Q: What does DFT-r2SCAN give for LaBiAl2O6 (Cmc2_1)?
A: The calculated bandgap energy is 4.26 eV.

Task: estimate the DFT-HSE06 result for CaMgTe2 (I-42d).
Answer: calculated bandgap energy 3.56 eV

Task: estimate the DD-RSH-CAM with spin-orbit coupling result for Na2HfGeO5 (Cmc2_1).
Answer: calculated bandgap energy 6.98 eV

Q: What does DFT-HSE06 give for BiW2Se4Br3 (P312)?
A: The calculated bandgap energy is 1.79 eV.

Task: estimate the DFT-HSE06 result for AlTaO4 (P4_2/n).
Answer: calculated bandgap energy 5.19 eV

Task: estimate the DFT-r2SCAN result for Mg2Pt2SnO6(OH)4 (R-3).
Answer: calculated bandgap energy 2.51 eV

Q: What does r²SCANh give for Ag15B16AtO32 (P1)?
A: The calculated bandgap energy is 2.55 eV.

Q: What does G0W0 with spin-orbit coupling give for Li2(NH3)2AsH (C2)?
A: The calculated bandgap energy is 3.70 eV.

Q: What does DFT-HSE06 give for Mg2ZnO3 (P-3m1)?
A: The calculated bandgap energy is 4.97 eV.

Task: estimate the DD-r²SCANH with spin-orbit coupling result for Ga5Al3SiO14 (Cm).
Answer: calculated bandgap energy 6.51 eV

Task: estimate the r²SCAN+rVV10 result for Li2BeGeSe4 (Pmn2_1).
Answer: calculated bandgap energy 1.47 eV

Task: estimate the DFT-r2SCAN result for FeB-type LaSi (Pnma).
Answer: calculated bandgap energy 0.00 eV
Experiment gives LaSi (Pnma) a band gap of 0 eV (metallic, no gap).

Task: estimate the DFT-r2SCAN result for SrLa2O4 (Fd-3m).
Answer: calculated bandgap energy 4.25 eV

Task: estimate the an optimally tuned hybrid with spin-orbit coupling result for rutile SnO2 (P4_2/mnm).
Answer: calculated bandgap energy 3.54 eV
Experimentally, SnO2 (P42/mnm) has a band gap of 3.5 eV (approximate).

Q: What does r²SCAN+rVV10 give for MgSiTe3 (P-1)?
A: The calculated bandgap energy is 0.00 eV.

Q: What does DFT-HSE06 give for K47Mg8Cd2I63 (Pmm2)?
A: The calculated bandgap energy is 1.12 eV.

Q: What does r²SCAN+U give for Li5Mn11O24 (C2/m)?
A: The calculated bandgap energy is 0.92 eV.

Q: What does DFT-HSE06 give for Cu(N2)(AsF6) (P212121)?
A: The calculated bandgap energy is 4.49 eV.

Task: estimate the DFT-HSE06 result for AlSi29C29N (Cm).
Answer: calculated bandgap energy 3.02 eV

Task: estimate the DFT-r2SCAN result for La12YSn2VO24 (R-3).
Answer: calculated bandgap energy 1.19 eV

Q: What does DFT-r2SCAN give for Zn5Ga16Sn3SbAs23 (P1)?
A: The calculated bandgap energy is 0.00 eV.

Task: estimate the DFT-HSE06 result for Sr2Nb2SiO7 (Pmc2_1).
Answer: calculated bandgap energy 1.82 eV

Q: What does DFT-HSE06 give for Ba2IrNbO6 (P6_3/mmc)?
A: The calculated bandgap energy is 2.53 eV.

Q: What does DFT-HSE06 give for Li2Cu2HgZnSnSiS8 (P2)?
A: The calculated bandgap energy is 2.22 eV.